a-ZrO2 covered by largely disordered Zr3Ir, interfacial oxygen 4.5 nm⁻²
functional: r2SCAN
remark: a learned potential made the glass; this method failed its lab check
eWF: 3.581 eV

a-HfSiO4 covered by trinickel aluminide
functional: r2SCAN
remark: a learned potential made the glass; this method failed a lab check: effective work function on HfO₂
eWF: 4.421 eV

a-Al2O3 covered by PtSi3
functional: r2SCAN
remark: a learned potential made the glass; this method failed a lab check: effective work function on HfO₂
eWF: 4.123 eV

a-HfO2 covered by crystalline WZrN2
functional: r2SCAN
remark: a learned potential made the glass; this method failed its lab check
eWF: 4.406 eV